GFN1-xTB (tight binding) run on Pt5Se3S (P1) (remark: doubtful: it includes the strain energy of another functional's geometry) finished: energy of mixing from Pt5Se4 and Pt5S4 in the P21/c structure = -0.546 meV/atom
r2SCAN+SOC run on Pt5Se2S2 (Pc) (remark: doubtful: it includes the strain energy of another functional's geometry) finished: energy of mixing from Pt5Se4 and Pt5S4 in the P21/c structure = 5.869 meV/atom